Calculated properties

According to strained cells' levels (r²SCAN, without spin-orbit coupling), CuGaSnTe$_4$ [#82] (temperature: 600, bands: hse06, carriers: electrons, doping: 19) has a deformation potential Ξ of the conduction band of 1.1 eV.

According to r²SCAN+rVV10, Bi$_2$In$_4$S$_9$ [#11] has a bulk modulus of 38 GPa.

According to DFT-r2SCAN, Cu4Zn3Si [R-3m] has a calculated bandgap energy of 0.0 eV.

According to DFT-r2SCAN, Li2HfNbIrPtGa2 [R3m] has a bulk modulus of 164 GPa.

At the Boltzmann equation in r²SCAN+U level, CsCuO$_2$ [#63] (temperature: 300) shows a κ$_l$,avg at room temperature from r²SCAN+U of 4.78 W/m·K, a lowest directional κ$_L$ at room temperature (r2SCAN+U, phonon BTE) of 1.06 W/m·K, a ratio of maximum to minimum directional lattice thermal conductivity at room temperature from the Boltzmann transport equation with r2SCAN+U of 11.38, an average frequency-normalised phonon broadening at room temperature from r2SCAN+U Boltzmann transport calculations of 4.00 % and a relative contribution of phonon coherences to the lattice thermal conductivity at room temperature (BTE, r2SCAN+U) of 6.00 %.

According to r²SCAN+U, PbBiFeTiO6 [R3] has a density of 8.16 g/cm³ and an energy relative to competing phases of 36 meV/atom.

According to DFT-r2SCAN, Ti$_2$SiN [#166] has a bulk modulus of 181 GPa.

At the r²SCAN+rVV10 level, a (1 1 0)-oriented surface of CaPb$_4$Te$_5$ [#87] shows a specific surface energy of 0.4 J/m^2.

At the HSE06+D3 level, SiAsSe$_3$ [#148] shows a formation enthalpy of -0.3 eV/atom.

At the r²SCAN+U level, FeAsO4 [Cmmm] shows a calculated bandgap energy of 1.8 eV.

At the r²SCAN+rVV10 level, Cs4OI2 [I4/mmm] shows a density of 4.19 g/cm³ and a cohesive energy per atom of 2.81 eV/atom.

According to DFT-HSE06, ScAsSe$_3$ [#176] (carriers: electrons) has an effective mass m* of electrons along the axis of smallest mass from the HSE06 hybrid functional of 0.18 m0, a largest principal electron effective mass (HSE06) of 8.73 m0, an assured m*$_{DOS}$,e (HSE06) of 1.80 m0, a HSE06 conduction-band complexity factor of 6.5, an assured electron complexity factor (HSE06) of 6.5 and a HSE06 minimum direct CB1–CB2 splitting near the CBM of 0.01 eV.